Simulation summary

3-layer stack of BN in Ab Ca Ab stacking, bottom-up stacking notation, uppercase anions
functional: optB86b-vdW
remark: not checked against measurements
spacing between the facing atomic planes of layers 1 and 2 (from the bottom): 3.256 Å
spacing between the facing atomic planes of layers 2 and 3 (from the bottom): 3.256 Å

multilayer WS2 (N = 4, layer sequence AbA CaC AcA CaC), bottom-up stacking notation, uppercase anions
functional: rev-vdW-DF2
remark: not checked against measurements
spacing between the facing atomic planes of layers 1 and 2 (from the bottom): 3.052 Å
spacing between the facing atomic planes of layers 2 and 3 (from the bottom): 3.055 Å
spacing between the facing atomic planes of layers 3 and 4 (from the bottom): 3.056 Å